{"compound": "In₂BeTe₄", "space_group": "I4̄", "method": "DFT-HSE06", "calculated minimum vertical gap between the valence and conduction bands [eV]": 1.76}